Task: estimate the RPBE result for substitutional Re (ReAu) in Au (gold) (remark: the same calculation in PBEsol missed its lab check).
Answer: relaxation volume -2.7 Å³, slope of the formation energy with tensile biaxial strain in the (111) plane 12 meV/% and slope of the formation energy with tensile strain under uniaxial stress along [100] 2 meV/%